Simulation summary

When Li4TaBiNb2O12 (R3) is calculated with revPBE, the ΔEf is -2.07 eV atom⁻¹.

When GaSBr (Pmmn) is calculated with PBE+D3(BJ), the ΔEf is -0.79 eV atom⁻¹.